Cl<sub>7</sub>Na<sub>3</sub>Re (space group Cm, No. 8) / r2SCAN+rVV10 / hole mass (along b): 34 m_e
LaRbTe<sub>4</sub> (space group P4/nbm, No. 125) / r2SCAN+rVV10 / electron density of states mass: 2.5 m_e / effective density of conduction states at 300 K: 1e+20 per cm³ / distance to the next conduction band: 0.12 eV / hole mass: 0.50 m_e / hole density of states mass: 1.0 m_e / effective density of valence states at 300 K: 2.6e+19 per cm³
LaNiAs2 (space group I-4m2) / r2SCAN / nearest neighbours (Ni–As): 2.34 Å / nearest neighbours (La–Ni): 3.17 Å
Cl<sub>6</sub>CuNaPu (space group P-31c, No. 163) / r2SCAN+U+rVV10 / volume: 24.7 Å³ per atom